First-principles data

When Al2S3 (Cmc21) is calculated with optB88-vdW, the directional harmonic mean hole mass ⟨1/mh*⟩⁻¹ is 0.930 m_e.
We ran GGA-PBEsol on a (11-20)-oriented intermetallic Co2AgAl4 surface (R3m, #160) (thickness t = 7.0 Å) and found that its DOS within ~0.2 eV of EF is 0.753 states/eV per atom, its spin polarisation near the Fermi level is -34.11 % and its largest single-site spin moment (m_max) is 1.500 μ_B.
We ran TM on a Pb_Bi center (site 2 of 3) in intermetallic La2RhBi4 (P-4m2, #115) (1 out of 16) and found that its DOS within ~0.4 eV of EF is 0.705 states/eV per atom.
When the copper silver zinc oxide CuAg5ZnO8 (Immm, #71) is calculated with GAM, the DOS within ~0.4 eV of EF is 0.526 states/eV per atom and the mixing enthalpy with respect to Fm-3m Cu6ZnO8 and Fm-3m Ag6ZnO8 is -1.992 meV atom⁻¹.
When the zirconium niobium antimonide ZrNbSb (Fmmm, #69) is calculated with r2SCAN+SOC, the mean atomic volume is 21.2 Å³ per atom.
We ran r²SCAN on SrRhIrGe2 (F222) and found that its cell parameter a is 5.934 Å, its b-axis lattice constant is 5.935 Å, its c-axis length is 10.85 Å, its volumetric mass density is 9.183 g/cm³, its avg. NN distance rNN is 2.623 Å and its mean interatomic distance between rhodium and its 4 nearest neighbouring atoms is 2.455 Å.
When ZrU3S4Se4 (Pm) is calculated with HSE (remark: doubtful: it includes the strain energy of another functional's geometry), the enthalpy of formation is -1.77 eV atom⁻¹.
In the lab, SrAl4O7 (C2/c) shows an optical gap of 5.11 eV (powder, doped with 15% Dy3+, combustion synthesis, UV absorption). We ran M05-2X on a Ni_Al center (site 1 of 2) in strontium dialuminate (C2/c, #15) (1 out of 8) and found that its calculated width of the largest electronic gap close to EF is 6.804 eV, its calculated occupied-unoccupied gap is 6.804 eV, its net spin magnetic moment per cell is 3 μ_B and its largest single-site spin moment (m_max) is 2.271 μ_B.
Measurements on undoped MgSiO3 (enstatite, Pbca) find a band gap of 8.8 eV (300 K, normal-incidence specular reflectance). When an As_Mg center in akimotoite (magnesium metasilicate) (1 out of 8) is calculated with r²SCAN, the calculated width of the largest electronic gap close to EF is 3.496 eV and the calculated occupied-unoccupied gap is 0.000 eV.
When Ge11Si (R3, #146) is calculated with r²SCAN, the cell parameter a is 6.892 Å and the c-axis length is 19.73 Å.
We ran HISS on a (11-20)-oriented lanthanum orthoferrite surface (R-3c, #167) (thickness t = 5.4 Å) and found that its magnetic moment is 1.00 μB/atom.
We ran PBE0 on half-Heusler TiNiGe and found that its bulk elastic modulus is 166 GPa.